First-principles data

## Pt₂Te₃(0001)/Ba₂ZnBi₂(110)
r2SCAN+rVV10 results
remark: this method failed a lab check: work of separation
work of separation: 0.55 J/m²

## CaZrO₃(100)/Na₃OCl(110)
r2SCAN+rVV10 results
work of separation: 0.92 J/m²
shortest distance across: 1.99 Å
interface dipole: 2.40 eV

## Cu₂ZnSiTe₄(001)/Al₄CO₄(010)
r2SCAN+rVV10 results
work of separation: 0.49 J/m²
shortest distance across: 1.96 Å
interface dipole: 0.62 eV

## AlSb(110)/Ag₃PO₄(110)
r2SCAN+rVV10 results
work of separation: 1.64 J/m²
shortest distance across: 1.77 Å
interface dipole: 0.07 eV

## I-42m Cu2HgGeS4(001) on I4/mmm SnF4(001)
r2SCAN+rVV10 results
work of separation: 0.39 J/m²
shortest distance across: 2.44 Å
interface dipole: -1.92 eV

## Ta(110) on SiC(10−10) (4H structure)
r2SCAN+rVV10 results
remark: this method failed its lab check
work of separation: 3.91 J/m²
work of adhesion (at most twice the metal's surface energy): 3.91 J/m²
contact angle: 68 degrees

## I4/mmm SrO2(001) on R-3m BaNiF6(10-10)
r2SCAN+rVV10 results
work of separation: 0.71 J/m²
shortest distance across: 2.42 Å
interface dipole: -2.16 eV

## CaPtF₆(01-12)/Mg₂Ge(110)
r2SCAN+rVV10 results
work of separation: 4.04 J/m²
shortest distance across: 1.86 Å
interface dipole: 1.76 eV